Calculated properties

At the an independent-particle absorption spectrum (r²SCAN+rVV10, shifted to G0W0's gap) level, Cd₂ZnSe₂S (Cmc2₁) shows a photon energy at which the absorption coefficient reaches 1 μm⁻¹ of 2.31 eV, an IPA birefringence Δn(0) in the static limit of 0.015, a polarization-dependent absorption edge shift of 0.12 eV, a long-wavelength refractive index (IPA) of 2.38, an independent-particle electronic dielectric constant of 5.66 and a calculated offset of the absorption edge above Eg of 0.06 eV.

At the an independent-particle absorption spectrum (r²SCAN+rVV10, shifted to G0W0's gap) level, Mg₃SbN (Pm3̄m) (remark: by direct transitions alone, 0.11 eV above the indirect gap) shows a photon energy at which the absorption coefficient reaches 1 μm⁻¹ of 1.87 eV.

At the r²SCAN+U with independent particles and HSE06's gap, where absorption reaches 1 per μm level, inverse spinel NiFe₂O₄ (Imma) (gap: HSE06, wavelength: 589, thickness: 50) (remark: by direct transitions alone, 0.56 eV above the indirect gap) shows a photon energy at which the absorption coefficient reaches 1 μm⁻¹ of 3.15 eV.

At the r²SCAN+U with independent particles and r²SCAN+U's gap, where absorption reaches 1 per μm level, Gd₃CuO₆ (P1̄) (remark: by direct transitions alone, 0.41 eV above the indirect gap) shows a photon energy at which the absorption coefficient reaches 1 μm⁻¹ of 1.31 eV.

At the r²SCAN with independent particles and HSE06's gap, where absorption reaches 1 per μm level, CuPt-ordered InGaP₂ (R3m) (gap: HSE06, wavelength: 589, thickness: 500) shows a photon energy at which the absorption coefficient reaches 1 μm⁻¹ of 1.88 eV.

According to r²SCAN with independent particles and r²SCANh's gap, where absorption reaches 1 per μm, Pb₄Hf₃TiO₁₂ (Pm) (gap: own, wavelength: 589, thickness: 500) (remark: by direct transitions alone, 0.13 eV above the indirect gap) has a photon energy at which the absorption coefficient reaches 1 μm⁻¹ of 4.10 eV.

At the r²SCAN+rVV10 with independent particles and HSE06's gap, where absorption reaches 1 per μm level, Ag₂HgSiTe₄ (I4̄2m) shows a photon energy at which the absorption coefficient reaches 1 μm⁻¹ of 0.72 eV.

At the r²SCAN+U with independent particles and r²SCAN+U's gap, where absorption reaches 1 per μm level, wolframite-type NiMoO₄ (P2/c) (remark: by direct transitions alone, 0.11 eV above the indirect gap) shows a photon energy at which the absorption coefficient reaches 1 μm⁻¹ of 2.56 eV.

At the r²SCAN with independent particles and HSE06's gap, where absorption reaches 1 per μm level, BaLa₂ZnO₅ (I4/mcm) (remark: by direct transitions alone, 0.70 eV above the indirect gap) shows a photon energy at which the absorption coefficient reaches 1 μm⁻¹ of 5.36 eV.

According to r²SCAN with independent particles and G0W0's gap, where absorption reaches 1 per μm, Sr₂MgWO₆ (I4/m) (gap: G0W0, wavelength: 365, thickness: 500) has a photon energy at which the absorption coefficient reaches 1 μm⁻¹ of 5.28 eV.

At the r²SCAN with independent particles and HSE06's gap, where absorption reaches 1 per μm level, InS (P3m1) (remark: by direct transitions alone, 1.18 eV above the indirect gap) shows a photon energy at which the absorption coefficient reaches 1 μm⁻¹ of 2.16 eV.

According to r²SCAN with independent particles and G0W0's gap, where absorption reaches 1 per μm, chalcopyrite MgSiP₂ (gap: G0W0, wavelength: 589, thickness: 500) (remark: 0.87 eV above the gap) has a photon energy at which the absorption coefficient reaches 1 μm⁻¹ of 3.16 eV.

At the r²SCAN+rVV10 with independent particles and HSE06's gap, where absorption reaches 1 per μm level, γ-CuI (gap: HSE06, wavelength: 589, thickness: 500) shows a photon energy at which the absorption coefficient reaches 1 μm⁻¹ of 2.74 eV.

At the r²SCAN+rVV10 with independent particles and HSE06's gap, where absorption reaches 1 per μm level, Tl₂SnTeSe₄ (I4/mcm) shows a photon energy at which the absorption coefficient reaches 1 μm⁻¹ of 0.73 eV.

According to r²SCAN with independent particles and HSE06's gap, where absorption reaches 1 per μm, SrPbGeO₄ (P2₁2₁2₁) (remark: by direct transitions alone, 0.05 eV above the indirect gap) has a photon energy at which the absorption coefficient reaches 1 μm⁻¹ of 4.87 eV.

At the r²SCAN+U with independent particles and r²SCAN+U's gap, where absorption reaches 1 per μm level, Ti₂VO₄ (Fdd2) (remark: by direct transitions alone, 0.16 eV above the indirect gap) shows a photon energy at which the absorption coefficient reaches 1 μm⁻¹ of 0.79 eV.

According to r²SCAN with independent particles and HSE06's gap, where absorption reaches 1 per μm, Ga₂TeS₂ (I4₁md) (remark: by direct transitions alone, 0.15 eV above the indirect gap) has a photon energy at which the absorption coefficient reaches 1 μm⁻¹ of 3.20 eV.

At the r²SCAN+U with independent particles and r²SCAN+U's gap, where absorption reaches 1 per μm level, K2Cr4O13 (Pc) shows a photon energy at which the absorption coefficient reaches 1 μm⁻¹ of 2.45 eV.

According to r²SCAN+rVV10 with independent particles and HSE06's gap, where absorption reaches 1 per μm, In2O3 (Pnma) (remark: by direct transitions alone, 0.33 eV above the indirect gap) has a photon energy at which the absorption coefficient reaches 1 μm⁻¹ of 2.04 eV.

According to r²SCAN with independent particles and r²SCANh's gap, where absorption reaches 1 per μm, defect zinc blende Si₃P₄ (gap: own, wavelength: 589, thickness: 500) (remark: by direct transitions alone, 0.22 eV above the indirect gap) has a photon energy at which the absorption coefficient reaches 1 μm⁻¹ of 1.31 eV.

At the r²SCAN+U+rVV10 with independent particles and r²SCAN+U+rVV10's gap, where absorption reaches 1 per μm level, Cs₂KMoBr₆ (Fm3̄m) (remark: 0.78 eV above the gap) shows a photon energy at which the absorption coefficient reaches 1 μm⁻¹ of 4.08 eV.

According to r²SCAN with independent particles and r²SCAN's gap, where absorption reaches 1 per μm, La₂Fe₂Se₅ (Cmc2₁) (gap: own, wavelength: 589, thickness: 500) has a photon energy at which the absorption coefficient reaches 1 μm⁻¹ of 0.47 eV.

According to r²SCAN with independent particles and G0W0's gap, where absorption reaches 1 per μm, Sr₂SbCl (R3̄m) has a photon energy at which the absorption coefficient reaches 1 μm⁻¹ of 2.06 eV.

According to an independent-particle absorption spectrum (r²SCAN, shifted to HSE06's gap), Lu₂V₂O₇ (C2/m) (remark: by direct transitions alone, 0.21 eV above the indirect gap) has a photon energy at which the absorption coefficient reaches 1 μm⁻¹ of 1.39 eV.

At the r²SCAN with independent particles and HSE06's gap, where absorption reaches 1 per μm level, Ga₂GeTe (I4̄2d) (gap: HSE06, wavelength: 589, thickness: 500) shows a photon energy at which the absorption coefficient reaches 1 μm⁻¹ of 1.06 eV.

At the r²SCAN with independent particles and HSE06's gap, where absorption reaches 1 per μm level, SrY2O4 (Pnma) (remark: 0.65 eV above the gap) shows a photon energy at which the absorption coefficient reaches 1 μm⁻¹ of 5.99 eV.

According to r²SCAN with independent particles and HSE06's gap, where absorption reaches 1 per μm, calcite-type LuBO₃ (gap: HSE06, wavelength: 470, thickness: 500) (remark: by direct transitions alone, 0.43 eV above the indirect gap) has a photon energy at which the absorption coefficient reaches 1 μm⁻¹ of 7.43 eV.

At the r²SCAN with independent particles and r²SCANh's gap, where absorption reaches 1 per μm level, B-Nb₂O₅ (C2/c) (gap: own, wavelength: 589, thickness: 500) (remark: by direct transitions alone, 0.23 eV above the indirect gap) shows a photon energy at which the absorption coefficient reaches 1 μm⁻¹ of 4.15 eV.

At the r²SCAN with independent particles and HSE06's gap, where absorption reaches 1 per μm level, Ag₂BeSiTe₄ (I4̄2m) (gap: HSE06, wavelength: 589, thickness: 500) (remark: by direct transitions alone, 0.19 eV above the indirect gap) shows a photon energy at which the absorption coefficient reaches 1 μm⁻¹ of 1.05 eV.

At the r²SCAN with independent particles and HSE06's gap, where absorption reaches 1 per μm level, Cu₂MgGeTe₄ (I4̄2m) (remark: by direct transitions alone, 0.10 eV above the indirect gap) shows a photon energy at which the absorption coefficient reaches 1 μm⁻¹ of 0.97 eV.

According to r²SCAN+rVV10 with independent particles and HSE06's gap, where absorption reaches 1 per μm, Mg₃CdSe₄ (P4̄3m) (gap: HSE06, wavelength: 589, thickness: 500) has a photon energy at which the absorption coefficient reaches 1 μm⁻¹ of 3.05 eV.

According to r²SCAN with independent particles and HSE06's gap, where absorption reaches 1 per μm, Sr₂PbO₄ (Cmce) (gap: HSE06, wavelength: 589, thickness: 500) (remark: 0.51 eV above the gap) has a photon energy at which the absorption coefficient reaches 1 μm⁻¹ of 3.21 eV.